AgAsIn$_2$S$_2$ [I$\bar{4}$m2]
functional: SOGGA11
remark: without LO-TO splitting
top zone-centre optical mode: 271 cm^-1

SiTiZn$_2$ [P4/mmm], -2% biaxial strain in the (001) plane
functional: r2SCAN
lattice constant a: 3.683 Å
cell parameter along the c axis: 4.020 Å
ρ: 6.296 g cm⁻³
nearest-neighbor distance averaged over all atoms: 2.604 Å
shortest Si nearest-neighbour distance: 2.604 Å
longest Si–neighbour distance in the first coordination sphere: 2.726 Å

Al$_3$CoTa$_2$ [R$\bar{3}$m], at 5 GPa
functional: EAM (force field)
remark: doubtful: it relaxed to a cell whose proportions differ from the given one's by over 8%
volume per atom: 15.4 Å³/atom

AlInO$_6$Y$_2$ [Cm]
functional: HSE06
volume per atom: 12.7 Å³/atom

Cu$_2$GeNi$_2$ [P$\bar{3}$m1]
functional: SevenNet-0 (machine-learned potential)
second-order elastic constant C$_{44}$: 30.14 GPa
ν$_H$: 0.387
longitudinal wave velocity of the polycrystalline aggregate: 4.731 km/s
speed of sound (shear waves, polycrystal): 2.033 km/s
θ$_D$^el: 290.8 K

Si5C3Ge2 [I-4m2], +1.6% biaxial strain in the (001) plane
functional: r2SCAN
volume per atom: 14.2 Å³/atom

Co$_2$PbSc [Fm$\bar{3}$m]
functional: r2SCAN+SOC
net magnetization: 0.39 μB per atom

AsPRu$_4$Si$_2$Sr$_2$ [Amm2], -2% uniaxial strain along [010]
functional: r2SCAN
theoretical bandgap: 0.00 eV

As$_4$Ba$_3$Zn$_2$ [C2/m], on the lattice of Ba3Zn2P4
functional: r2SCAN
remark: without LO-TO splitting
top zone-centre optical mode: 266 cm^-1

HfN$_2$OTi [I4mm]
functional: r2SCAN0+SOC
theoretical direct gap E$_g$,dir: 3.466 eV

N$_6$Nb$_5$Ti [R32]
functional: r2SCAN
electrical resistivity at 300 K: 30.6 μΩ·cm

CCuV$_2$ [R$\bar{3}$m]
functional: mBEEF
remark: doubtful: it includes the strain energy of another functional's geometry
formation energy: -0.24 eV atom⁻¹